According to r²SCAN+rVV10, AlCl3 on chlorinated monoclinic HfO2(-111) with 2.3 terminal and 6.9 bridging Cl per nm² (coverage 0.76 per nm², intact) has a deformation energy of the surface of 0.20 eV, a deformation energy of the adsorbate of 0.36 eV, an interaction energy of the deformed adsorbate and surface of -1.56 eV, a nonlocal dispersion term of the adsorption energy of -0.31 eV, a zero-point energy change on adsorption of 0.02 eV and a highest harmonic wavenumber of the adsorbate of 578 cm-1. At the r²SCAN+rVV10 level, the reaction C2H5* → H* + C2H4(g) (β-hydride elimination; the group's β H atom goes to a surface P atom that is bonded to its site) at two bonded surface atoms (In-C2H5 and bare P) on InP (110) surface, otherwise clean (1.47 nm² cell) (remark: the reference surface relaxed to a lower form) shows a length of the new H-P bond in the product of 1.42 Å. According to ωB97M-V//ωB97X-D3(BJ), the electron-induced heterolytic cleavage CoCl(OH) → Co(OH)⁺ + Cl⁻ in the gas phase (remark: not checked against measurements) has a thermochemical threshold energy at 0 K of 8.90 eV. At the r²SCAN with spin–orbit coupling level, LiIrIn2 in Fm-3m, no. 225 (remark: not checked against measurements) shows a squared Drude plasma energy of 44.1 eV². According to HSE06, Cd on the Si site in 4H-SiC in P63mc, no. 186 (in its lowest form at each charge) (remark: not checked against measurements) has a relaxation volume (charge -2, Fermi level at the valence band top) of 11.7 Å³, a relaxation volume (charge -2, Fermi level at the conduction band bottom) of 10.9 Å³, a slope of the formation energy with tensile biaxial strain in the (001) plane (charge -2, Fermi level at the valence band top) of -236 meV/% and a slope of the formation energy with tensile strain under uniaxial stress along [100] (charge -2, Fermi level at the valence band top) of -93 meV/%. At the r²SCAN+rVV10 level, In/F co-substituted anatase TiO2 with 1 In on the Ti sublattice and 1 F on the O sublattice per 8 f.u. (lowest arrangement found, stress-free, space group Cmm2) (remark: not checked against measurements) shows a mean bond length of Ti of 1.936 Å, an effective coordination number of Ti of 5.8, a mean bond length of In of 2.140 Å and an effective coordination number of In of 5.6. At the LAK on r²SCAN geometries level, an H atom (neighbours Ga at 1.56 Å (which has 4 O); nearest O at 2.82 and 2.83 Å) at an O vacancy holding one H (charge 0; as H on metal; the missing O was bonded to 2 Ga and 1 Zn; nearest metals Ga at 1.9 Å, Zn at 2.5 Å, Ga at 2.9 Å, Ga at 3.0 Å and In at 3.6 Å) in InGaZnO4 in the amorphous state (remark: a learned potential made the glass; this form is never the stable one in HSE06) shows a net s spin on the atom (in its PAW sphere) of 0.001 electrons. According to BEEF-vdW on rev-vdW-DF2 geometries, an ordered monolayer of the alkene C8H3F5 (Si-H* + R-CH=CH2 → Si-CH2CH2R*, R = pentafluorophenyl) on (2×1)-reconstructed Si(100) surface with each dimer atom capped by a single H (3.38 molecules per nm², 2 per cell) (remark: this kind of calculation missed its lab check; such changes were mostly too negative) has a change in work function on coating (the step in the vacuum level, with no band bending) of 0.89 eV. At the transition-state theory on rev-vdW-DF2//r²SCAN+rVV10 level, the reaction [C4H11NSi]H* + RuO4 → [C4H11NSi]ORuO2(OH)* at a full inhibitor layer of bis(dimethylamino)dimethylsilane (bound by SiMe2(NMe2)2 + H* → SiC4H12N* + C2H7N; 0.7 per nm²) on methylated amorphous SiO2 (a model of SiOCH), with 2.8 Si-CH3 and 1.4 OH per nm² (1.45 nm² cell, gas at 10 Pa) (remark: not checked against measurements; one patch of a glass that a learned potential made; the slab may have a lower form; with estimated vibrations) shows a Arrhenius activation energy of the reaction from the adsorbed state (250 °C) of 0.14 eV, a log10 of the rate constant of the reaction from the adsorbed state in s⁻¹ (250 °C) of 11.2, a log10 of the reverse rate constant in s⁻¹ (250 °C) of 5.3 and a log10 of the forward rate per site in s⁻¹, ignoring the reverse reaction (250 °C) of 2.8. According to LDA, polar Pca2₁ HfO2 containing Al on 12.5% of cation sites together with compensating O-site vacancies on 3.12% of O sites ((001) film at 0% biaxial strain, one quasi-random Hf28Al4O62 cell, single domain, axis 1 the long one and 3 along the polarization as counted from fluorite) (remark: not checked against measurements; a more distorted form of the stress-free polar phase is lower) has an elastic constant C11 of 309 GPa, an elastic constant C22 of 375 GPa, an elastic constant C33 of 365 GPa, an elastic constant C23 of 126 GPa, an elastic constant C13 of 93 GPa and an elastic constant C12 of 125 GPa. At the PBEsol on HSE06 geometries level, interstitial H next to interstitial H in monoclinic ZrO2 in P21/c (charge -1, spin 1/2, about C1 symmetry, nucleus: Zr with 7 O at 2.08 to 2.26 Å, 3.24 Å from the atom with the most spin) (remark: not checked against measurements; this charge is never the stable one) shows a quadrupole coupling eQVzz/h of ⁹¹Zr of -14.1 MHz. At the RPBE on r²SCAN geometries level, beryllium on a ruthenium site at a coherent twin boundary (CTB) on (10-12) in Ru in P63/mmc, no. 194 (remark: not checked against measurements; the reference site may not be converged) shows a segregation energy (on the tighter site in the fault plane, negative if bound) of -0.942 eV. According to transition-state theory on r²SCAN+rVV10, the reaction Mo(CO)6 → Mo(CO)5* + CO at a full inhibitor layer of methanethiol (bound by MeSH + OH* → CH3S* + H2O; 4.5 per nm²) on a-Al2O3 slab with 7.2 surface OH per nm² (1.11 nm² cell, gas at 10 Pa) (remark: not checked against measurements; from a constrained structure, not a true saddle; one patch of a glass that a learned potential made; the slab has a lower form; with estimated vibrations) has a log10 of the net rate per site in s⁻¹, ignoring competing reactions (150 °C) of -26.8, a log10 of the net rate per site in s⁻¹, ignoring competing reactions (250 °C) of -21.6 and a log10 of the net rate per site in s⁻¹, ignoring competing reactions (350 °C) of -18.1. According to r2SCAN, diffusion of the Ni self-interstitial along the Σ5 (310)[001] symmetric tilt grain boundary in fluorite NiSi2 (remark: not checked against measurements; the defect's lowest form includes an antisite, and might come apart) has a segregation energy from the same defect in bulk NiSi2 (negative if bound) of -1.74 eV. According to r²SCAN + Landauer transport, the Al-rich antiphase boundary on (1 1 1) with displacement vector 1/2[1 -1 1] in CsCl-type OsAl (remark: this method missed its lab check on pure metals' clean boundaries) has a specific resistance of 1.37 fΩ m², a mean electron reflection probability of 65.4 % and a Landauer conductance per area of 0.4782 ×10¹⁵ S/m². At the r²SCAN+rVV10 level, an O atom (bonded to S, and to Mo of the surface) of intact adsorbed MeSO3H on Mo(110), with half a layer of O in threefold hollows (2×1) (coverage 0.89 per nm²) (remark: at best metastable, as a reacted form is lower) shows a bond length O-S of 1.48 Å, a bond length O-Mo (to the surface) of 2.23 Å and a height above the adsorbate-free surface's top heavy atom of 1.1 Å.